[rev-vdW-DF2] clean Cu(100) single-crystal surface, ordered monolayer of the thiol C6H6S (R-SH → RS* + ½ H2, R = phenyl), 5.26 molecules per nm², 2 per cell (remark: this kind of calculation missed its lab check; without the metal adatoms that real thiolates bind; such changes were mostly too negative): work function difference (coated minus uncoated) = -1.61 eV
[BEEF-vdW on rev-vdW-DF2 geometries] clean Ru(0001) single-crystal surface, ordered monolayer of the carboxylic acid C9H18O2 (R-COOH → RCOO* + ½ H2, R = octyl), 4.54 molecules per nm², 2 per cell (remark: this kind of calculation missed its lab check; such changes were mostly too negative): work function difference (coated minus uncoated) = -1.33 eV
[r²SCAN+rVV10 on rev-vdW-DF2 geometries] bare (111)-oriented Cu₂O surface, ordered monolayer of the sulfonic acid C18H38O3S (R-SO3H → RSO3* + H*, R = octadecyl, H* on a surface anion), 4.84 molecules per nm², 3 per cell (remark: this kind of calculation missed its lab check; such changes were mostly too negative; a non-stoichiometric surface may be more stable; not every molecule is bonded to the surface; protons moved, so the layer isn't quite the equation's product; includes a rearrangement of the surface): Φ_coated − Φ_uncoated (step in E_vac at zero band bending) = -1.44 eV
[rev-vdW-DF2] bare rutile TiO2(110), ordered monolayer of the phosphonic acid C8H19O3P (R-PO(OH)2 → RPO3H* + H*, R = octyl, H* on a surface anion), 3.49 molecules per nm², 2 per cell (remark: this kind of calculation missed its lab check; sensitive to the slab's thickness; such changes were mostly too negative; protons moved, so the layer isn't quite the equation's product): Φ_coated − Φ_uncoated (step in E_vac at zero band bending) = -1.47 eV
[r²SCAN+rVV10 on rev-vdW-DF2 geometries] bare Mo(110), ordered monolayer of the alkyne C8H6 (R-C≡CH → RCC* + ½ H2, R = phenyl), 3.58 molecules per nm², 1 per cell (remark: this kind of calculation missed its lab check; such changes were mostly too negative): work function difference (coated minus uncoated) = -0.76 eV
[r²SCAN+rVV10 on rev-vdW-DF2 geometries] bare (001) surface of the monoclinic polymorph of HfO₂, ordered monolayer of the carboxylic acid C13H26O2 (R-COOH → RCOO* + H*, R = dodecyl, H* on a surface anion), 3.79 molecules per nm², 1 per cell (remark: this kind of calculation missed its lab check; such changes were mostly too negative; includes a rearrangement of the surface): Φ_coated − Φ_uncoated (step in E_vac at zero band bending) = -1.85 eV
[BEEF-vdW on rev-vdW-DF2 geometries] clean Co(0001) single-crystal surface, ordered monolayer of the carboxylic acid C7H6O2 (R-COOH → RCOO* + ½ H2, R = phenyl), 4.76 molecules per nm², 2 per cell (remark: this kind of calculation missed its lab check; such changes were mostly too negative): work function difference (coated minus uncoated) = -1.62 eV
[BEEF-vdW on rev-vdW-DF2 geometries] clean α-Al₂O₃(0001) surface, ordered monolayer of the sulfonic acid C12H26O3S (R-SO3H → RSO3* + H*, R = dodecyl, H* on a surface anion), 2.56 molecules per nm², 1 per cell (remark: this kind of calculation missed its lab check; such changes were mostly too negative): Φ_coated − Φ_uncoated (step in E_vac at zero band bending) = -0.24 eV
[rev-vdW-DF2] SiO₂(0001) (α-quartz, 9.7 geminal SiOH/nm²), ordered monolayer of the aminosilane C16H34F3NSi (O-H* + R-SiMe2(NMe2) → O-SiMe2R* + HNMe2, R = 12,12,12-trifluorododecyl), 2.44 molecules per nm², 2 per cell (remark: this kind of calculation missed its lab check; such changes were mostly too negative): Φ_coated − Φ_uncoated (step in E_vac at zero band bending) = 0.02 eV
[optB88-vdW on rev-vdW-DF2 geometries] clean W(110) single-crystal surface, ordered monolayer of the thiol C12H23F3S (R-SH → RS* + ½ H2, R = 12,12,12-trifluorododecyl), 4.72 molecules per nm², 1 per cell (remark: this kind of calculation missed its lab check; such changes were mostly too negative; noisy by about 0.05 eV): work function difference (coated minus uncoated) = -0.75 eV
[r²SCAN+rVV10 on rev-vdW-DF2 geometries] bare (001) surface of the monoclinic polymorph of WO₃, ordered monolayer of the phosphonic acid C10H6F17O3P (R-PO(OH)2 → RPO3H* + H*, R = 1H,1H,2H,2H-perfluorodecyl, H* on a surface anion), 1.84 molecules per nm², 1 per cell (remark: this kind of calculation missed its lab check; such changes were mostly too negative; protons moved, so the layer isn't quite the equation's product): Φ_coated − Φ_uncoated (step in E_vac at zero band bending) = -0.63 eV